Computed values

| compound | space group | system | theory | remark | equilibrium activation energy of diffusion by vacancies, from its most stable site [eV] |
|---|---|---|---|---|---|
| cubic Ta | Im-3m | Mo in solid solution | PBEsol on r²SCAN geometries | the same calculation in r2SCAN missed its lab check on differences between solutes | 4.50 |
| hexagonal Re | P6_3/mmc | Ni in solid solution | optB86b-vdW on r²SCAN geometries | the same calculation in r2SCAN missed its lab check on differences between solutes | 5.10 |